Computed values

Formula & Space group & System & Theory & Remark & Result & experiment \\
\hline
orthorhombic N$_{3}$NbTa$_{2}$ & Pmc2$_{1}$, #26 & Nb$_{\mathrm{Ta}}$ (q = 0) defect (3-fold site), 24-atom cell & PBE & - & average outward displacement of the defect's nearest neighbors 0.007 Å; largest displacement magnitude among host-lattice atoms 0.010 Å & - \\
monoclinic SSeW & Cm, #8 & 2D slab, 1 layer & rev-vdW-DF2 & - & enthalpy of formation -0.69 eV per atom & - \\
Co$_{2}$Ru & - & (100) slab, about 9 Å thick ({10-12} on the underlying hexagonal axes) & LDA & - & mean density of states in a window of roughly ±0.2 eV centred on E$_{F}$ 1.356 states/eV per atom; degree of spin polarisation around E$_{F}$ -9.03 %; maximum site-projected spin moment 1.685 μ_B & - \\
ScRuP & P-62m & - & revTPSS & - & mean density of states in a window of roughly ±0.4 eV centred on E$_{F}$ 0.350 states/eV per atom & - \\
hexagonal NbS$_{4}$Ti & P$\bar{6}$m2, #187 & V$_{\mathrm{Ti}}$ (q = 0) defect, 24-atom cell & LDA & doubtful: the cells may differ in a second way, such as a distortion that only some of them made, so their differences needn't come from the stated change & mean density of states in a window of roughly ±0.4 eV centred on E$_{F}$ 0.570 states/eV per atom & - \\
monoclinic Cl$_{4}$MgZn & C2/m, #12 & 2D slab, 4 layers & HSE06@PBE & - & calculated energy gap 5.91 eV & - \\
FeSi-type RuSi & P213 & (001) surface, 9.5 Å film & PBE & - & work function Φ 4.60 eV & - \\
monoclinic Hf$_{9}$In$_{10}$Ta$_{3}$ & C2/m, #12 & - & PBE & - & volume per atom 22.0 Å³/atom & - \\
monoclinic Al$_{2}$As$_{3}$Ga$_{3}$PSb & Cm, #8 & - & PET-OMat-S (machine-learned potential) & - & enthalpy of formation -0.33 eV per atom & - \\
zinc-blende ZnS & F$\bar{4}$3m, #216 & P$_{\mathrm{S}}$ defect, 1 in 16 & PBE & doubtful & energy of substitution 2.32 eV & - \\
tetragonal CoNiSi$_{6}$Ti (100) & I4mm, #107 & 7.3 Å film & PBE & - & surface energy per unit area 1.40 J/m2 & - \\
TaMoTe4 & P-6m2 & neutral Te-on-Mo antisite, 24-atom cell, from the pure elements & rev-vdW-DF2 & - & energy of formation 3.57 eV & - \\
Sn3GeO8 & Pmmm & Bi substituting for Sn (site 3 of 3), 1 in 6 & PBEsol & doubtful: the moment doesn't fit the electron count, so bands are partly filled on this k-mesh & calculated largest energy gap near the Fermi level 0.935 eV; calculated energy of the lowest unoccupied state relative to the highest occupied state 0.000 eV & - \\
TaW2N3 & R32 & neutral Ta vacancy, 24-atom cell & PBEsol & - & mean density of states in a window of roughly ±0.4 eV centred on E$_{F}$ 0.311 states/eV per atom & - \\
monoclinic C$_{5}$GeSi$_{4}$Sn$_{2}$ & Cm, #8 & - & PET-OMat-S (machine-learned potential) & - & volume per atom 13.8 Å³/atom & - \\
CrVO4-type indium vanadate & - & - & PBE0 & - & calculated largest energy gap near the Fermi level 5.239 eV; calculated energy of the lowest unoccupied state relative to the highest occupied state 5.239 eV & - \\
α-MoO3 & Pnma & - & GLLB-SC & - & reciprocal of the direction-averaged inverse hole effective mass 1.787 m_0 & - \\
monoclinic S$_{5}$Se$_{3}$Ta$_{2}$W$_{2}$ & Cm, #8 & V$_{\mathrm{Se}}$ (q = 0) defect (site 3 of 3), 24-atom cell & optB88-vdW & - & mean density of states in a window of roughly ±0.4 eV centred on E$_{F}$ 0.387 states/eV per atom & - \\
orthorhombic Ge$_{2}$IN & Pmn2$_{1}$, #31 & 2D slab, 1 layer & LDA & doubtful: it includes the strain energy of another functional's geometry & enthalpy of formation 0.06 eV per atom & - \\
RhPtAl2 & P4/mmm & neutral Pt vacancy, under -2.25% of biaxial strain in the (001) plane, 32-atom cell, from the pure elements & PBE & doubtful: it includes the strain energy of another functional's geometry & energy of formation 0.78 eV & - \\
BaCdPF & P4/nmm & (100) surface, 8.7 Å film & HSE06 & - & IP 4.02 eV & - \\
Ge2SiC & R3m & (11-20) surface, 7.1 Å film & PBEsol & doubtful: it includes the strain energy of another functional's geometry & surface energy per unit area 0.97 J/m2 & - \\
orthorhombic NbO$_{8}$TaY$_{2}$ & C222, #21 & - & PBE & - & average distance between Ta and its 6 nearest neighbours 2.013 Å & - \\
cubic ClCsO$_{4}$ (001) & - & 12.1 Å film & PBE0@PBE & - & IP 8.75 eV & - \\
monoclinic GeN$_{8}$Si$_{5}$ & Pm, #6 & V$_{\mathrm{N}}$ (q = 0) defect (site 5 of 8), 28-atom cell, from the pure elements & PBE & doubtful & energy of formation 5.38 eV & - \\
monoclinic S$_{4}$Se$_{2}$W$_{3}$ & Cm, #8 & 2D slab, 1 layer & PBE+D3(BJ) & doubtful & effective mass of electrons 0.35 m_0 & - \\
silica & - & (0001) slab, about 13 Å thick, with S for the outermost O & LDA & - & CBM depth below vacuum 4.29 eV & - \\
Ta3Nb3C2B4 & P-3m1 & O substituting for C, 1 in 6 & PBEsol & - & energy of substitution -2.88 eV & - \\
zinc oxide & - & N$_{\mathrm{O}}$ defect, 12.5% N & PBE0 & - & calculated largest energy gap near the Fermi level 1.520 eV; calculated energy of the lowest unoccupied state relative to the highest occupied state 0.000 eV; cell spin magnetic moment 0.998 μ_B; maximum site-projected spin moment 0.432 μ_B & undoped ZnO (wurtzite, P63mc): band gap 3.37 eV \\
hexagonal Be$_{10}$HfZr & P6/mmm, #191 & - & r2SCAN & - & mean density of states in a window of roughly ±0.4 eV centred on E$_{F}$ 0.223 states/eV per atom & - \\
cubic CoMoSi & F$\bar{4}$3m, #216 & - & PBE & doubtful: the average over energy may be far from the value at the Fermi level itself, and can even change the other way & mean density of states in a window of roughly ±0.4 eV centred on E$_{F}$ 1.028 states/eV per atom; degree of spin polarisation around E$_{F}$ 36.30 % & - \\
triclinic potassium iodate & P1, #1 & Si$_{\mathrm{I}}$ defect (site 4 of 4), 25% Si & PBE & doubtful & ⟨d$_{NN}$⟩ (dopant site, 3-fold coordination) 1.583 Å & - \\